First-principles data

DFT (r2SCAN) predicts that Cr2GaGe in I4/mmm has a largest atomic moment of 3.26 μB, a magnetisation of 0.00 T, a size of the spin polarisation at Fermi level of 0.00 % and a lead of parallel spins over the best other order of -121 meV per magnetic atom.

diffusion Monte Carlo on cohesion (with LDA's fixed nodes) gives strontium disilicide in P6₃mc, No. 186 a cohesive energy by diffusion Monte Carlo of 3.88 eV per atom.

DFT (r2SCAN) predicts that ScSi₃ in Imma, No. 74 has a volume of 18 Å³/atom.

DFT (r2SCAN) gives Ti₅Ge in Cmmm, No. 65 a largest atomic moment of 0.74 μB, a magnetisation of 0.00 T and a size of the spin polarisation at Fermi level of 0.00 %.

r2SCAN+rVV10 predicts that Ga2Se in R-3 has a theoretical band gap of 0.0 eV.

DFT (r2SCAN) predicts that GeIrO4 in P2/c has a largest atomic moment of 0.37 μB, a magnetisation of 0.00 T and a lead of parallel spins over the best other order of -19 meV per magnetic atom.

DFT (r2SCAN) gives YRuBO₅ in P-1, No. 2 a density of 5.58 g/cm³, an energy above competing phases of 116 meV/atom and a cohesive energy of 6.29 eV/atom.

r2SCAN+U predicts that SrCuFeO₃ in P4/nmm, No. 129 has a density of 5.38 g/cm³.